the first transition state in the aqueous cleavage of the Si-N bond of Si(OSiH3)(NH2)2-NHSiH3 (a cluster model of silicon oxynitride) by HF2⁻ with NH4⁺, 3 further explicit waters, etchant at 1 mol/L, its parts already together, associative path; at this point: Si-F forms
functional: B3LYP-D4/C-PCM
internuclear distance of the scissile Si–N bond to the leaving group: 1.699 Å
magnitude of the imaginary vibrational frequency: 84 cm^-1
forming Si–F bond distance: 2.501 Å
∠(incoming group···central atom–leaving group): 79 degrees